DFT results

Formula & Symmetry & Theory & Result \\
\hline
AsNaO5Te & P-1 & LC-ωPBE & median optical excitation energy 15.36 eV \\
CdF8H4Sr & F222 & DFT-PBEsol & median optical excitation energy 14.52 eV; mixing energy relative to SrH2F4 and CdH2F4 in the Fddd structure 2.193 meV/atom; Hill shear modulus 17.75 GPa; Young's modulus (Voigt–Reuss–Hill average) 48.33 GPa; frequency of the highest optical mode at Γ in the computed cell 1692 cm⁻¹; ν (Hill average) 0.362 \\
GaInTe3 & Cmc21 & r2SCAN+D3(BJ) & median optical excitation energy 3.586 eV \\
zinc-blende ScN & F-43m & DFT-PBEsol & median optical excitation energy 5.546 eV \\